Simulation summary

1. A15 trimolybdenum silicide, (211) surface plane: r2SCAN meta-GGA surface formation energy 2.8 J/m²
2. AgZnGaS3 (space group C2221), (130) surface: r2SCAN meta-GGA surface formation energy 0.5 J/m²
3. BaCuSn2 (space group Cmcm), (150) surface plane: r2SCAN meta-GGA surface formation energy 0.6 J/m²
4. Zn5SeS4 (space group I-4m2), (001) surface plane: r2SCAN+rVV10 surface formation energy 0.8 J/m²